rocksalt magnesia, H–Al defect pair (H_i–Al_Mg), charge +1, spin 1/2, about Cs symmetry, nucleus: Mg with 1 H at 1.91 Å and 6 O at 2.08 to 2.18 Å, 1.91 Å from the atom with the most spin | DD-PBE0 on HSE06 geometries (remark: this charge is never the stable one; the isotropic part lacks core polarization) | isotropic ²⁵Mg hyperfine coupling a: 3.58 MHz | axial ²⁵Mg hyperfine coupling b (A∥ = a + 2b): -0.49 MHz